DFT results

We ran HSE06 (partly with r²SCAN force constants) + T-matrix and Boltzmann transport on an aluminum dopant on a carbon site in 4H-silicon carbide (4H, Al on the C(h) site, off-center (interstitial–vacancy-like), q = +4, 1 unpaired electron, 1×10²⁰ cm⁻³, no free-carrier scattering, direction-averaged) (remark: the same calculation in r2SCAN missed its lab check on dopants that give free carriers; the defect's scattering is probably a little low; leaves out scattering by the defect's spin or reorientation; rough, as its electronic state depends on the k-points) and found that its κL (300 K, defect IFC perturbation only) is 126 W/m·K.
When interstitial nickel in corundum-type gallium oxide (charge state +2, 2 unpaired electrons, free-carrier scattering neglected, directionally averaged) is calculated with HSE06 (partly with r²SCAN force constants) + T-matrix and Boltzmann transport (remark: the same calculation in r2SCAN missed its lab check on dopants that give free carriers; the defect's scattering is probably a little low; leaves out scattering by the defect's spin or reorientation), the kL (300 K, defect conc. 1e17 cm⁻³) is 14.7 W/m·K, the lattice thermal conductivity at 300 K for a defect concentration of 1 × 10¹⁸ cm⁻³ is 14.7 W/m·K, the 300 K lattice thermal conductivity at a defect density of 1E19 cm-3 is 14.3 W/m·K, the κ_latt(300 K) at a defect concentration of 1×10²⁰ cm⁻³ is 12.0 W/m·K and the κph (T = 300 K, n_def = 1 × 10²¹ cm⁻³) is 6.83 W/m·K.